ScInSb2Te6 (R3m)
functional: r²SCAN+rVV10
electronic DOS in a window of about ±0.2 eV centered on the Fermi energy: 0.170 states/eV per atom

PdAuPtSn2 (P3m1), on the lattice of PdAuNiSn2
functional: DFT-PBEsol
electronic DOS in a window of about ±0.2 eV centered on the Fermi energy: 0.355 states/eV per atom

SrLaPt2Ge6 (Amm2)
functional: PBEsol+U
electronic DOS in a window of about ±0.2 eV centered on the Fermi energy: 0.321 states/eV per atom

AlHf2Ti (P4/mmm), on the lattice of HgHf2Ti
functional: HISS
electronic DOS in a window of about ±0.2 eV centered on the Fermi energy: 0.688 states/eV per atom
⟨vF⟩: 4.294 10⁵ m/s

ZrWSi (P-62m)
functional: hybrid DFT (HSE06)
electronic DOS in a window of about ±0.2 eV centered on the Fermi energy: 0.758 states/eV per atom

TiAgGa2 (P4/mmm)
functional: OFR2
electronic DOS in a window of about ±0.2 eV centered on the Fermi energy: 0.430 states/eV per atom
⟨vF⟩: 4.925 10⁵ m/s

fcc Pd, +1.5% biaxial strain in the (111) plane, other dimensions held
functional: optB86b-vdW
electronic DOS in a window of about ±0.2 eV centered on the Fermi energy: 2.325 states/eV per atom
⟨vF⟩: 2.783 10⁵ m/s
Drude ħω_p (rms average over x, y and z): 7.067 eV
ħω_p,ab: 6.971 eV
Drude plasma energy ħω_p along the c axis: 7.253 eV
⟨ρλ⟩ (orientational average): 4.271 10⁻¹⁶ Ω m²
measured: unstrained Pd (Fm-3m): plasma energy 5.5 eV, plasma energy 5.67 eV (from infrared Drude fit, optical)

Ta2WRu (Fm-3m)
functional: LDA (VWN)
remark: doubtful
electronic DOS in a window of about ±0.2 eV centered on the Fermi energy: 0.490 states/eV per atom
⟨vF⟩: 3.206 10⁵ m/s

Hf4InGaC2 (P-6m2)
functional: DFT (LDA)
electronic DOS in a window of about ±0.2 eV centered on the Fermi energy: 0.270 states/eV per atom

Ca2RhAgGa (Imm2), on the lattice of Ca2RhCuGa
functional: HISS
electronic DOS in a window of about ±0.2 eV centered on the Fermi energy: 0.330 states/eV per atom

HfZrTa4 (F-43m)
functional: r²SCAN+rVV10+SOC
electronic DOS in a window of about ±0.2 eV centered on the Fermi energy: 1.984 states/eV per atom

VMn3Ge2C2 (P3m1)
functional: r²SCAN+rVV10
electronic DOS in a window of about ±0.2 eV centered on the Fermi energy: 0.302 states/eV per atom
spin polarization near the Fermi level: -50.20 %
max. atomic spin moment ms: 2.348 Bohr magnetons

In2GaAs2Sb (P-3m1)
functional: r²SCAN+SOC
electronic DOS in a window of about ±0.2 eV centered on the Fermi energy: 0.428 states/eV per atom

Ta2TiSi2C5 (P3m1), -1.5% biaxial strain in the (11-20) plane
functional: DFT-PBEsol
electronic DOS in a window of about ±0.2 eV centered on the Fermi energy: 0.316 states/eV per atom
strain energy per atom: 6.566 meV/atom
avg. in-plane stress (+ = tension): -5.696 GPa

NbRuNiAl (I-4m2), at 6 GPa
functional: DFT (r2SCAN)
electronic DOS in a window of about ±0.2 eV centered on the Fermi energy: 0.570 states/eV per atom
⟨vF⟩: 2.485 10⁵ m/s

Nb4AsP3 (Pmm2), -1.5% biaxial strain in the (001) plane
functional: DFT (r2SCAN)
electronic DOS in a window of about ±0.2 eV centered on the Fermi energy: 0.141 states/eV per atom
strain energy per atom: 8.693 meV/atom
avg. in-plane stress (+ = tension): -5.646 GPa

CaNi2Ge2 (I4/mmm)
functional: HISS
electronic DOS in a window of about ±0.2 eV centered on the Fermi energy: 0.424 states/eV per atom

Ti2TaMo3 (P3m1)
functional: DFT-PBEsol
electronic DOS in a window of about ±0.2 eV centered on the Fermi energy: 1.134 states/eV per atom
G_Hill: 60.75 GPa
Young's modulus (Voigt–Reuss–Hill average): 165.9 GPa
elastic stiffness coefficient c11: 278.1 GPa
elastic stiffness coefficient c12: 176.2 GPa
elastic stiffness coefficient c13: 168.6 GPa

Hf2Nb2CN3 (P4mm)
functional: WC
electronic DOS in a window of about ±0.2 eV centered on the Fermi energy: 0.342 states/eV per atom

Ba2AlAu (Amm2)
functional: DFT (r2SCAN)
electronic DOS in a window of about ±0.2 eV centered on the Fermi energy: 0.688 states/eV per atom
⟨vF⟩: 3.356 10⁵ m/s
Drude ħω_p (rms average over x, y and z): 2.685 eV
⟨ρλ⟩ (orientational average): 26.33 10⁻¹⁶ Ω m²

SnPt3Ge2 (P6/mmm)
functional: DFT (r2SCAN)
remark: doubtful
electronic DOS in a window of about ±0.2 eV centered on the Fermi energy: 0.466 states/eV per atom

Zr3S3Se2Te (Cm), -1.5% biaxial strain in the (001) plane
functional: rVV10
electronic DOS in a window of about ±0.2 eV centered on the Fermi energy: 0.172 states/eV per atom
strain energy per atom: 4.303 meV/atom
avg. in-plane stress (+ = tension): -1.718 GPa

Hf2Au3 (P4/nmm)
functional: hybrid DFT (HSE06)
electronic DOS in a window of about ±0.2 eV centered on the Fermi energy: 0.221 states/eV per atom

Hf2NbCN2 (I4mm)
functional: hybrid DFT (HSE06)
electronic DOS in a window of about ±0.2 eV centered on the Fermi energy: 0.252 states/eV per atom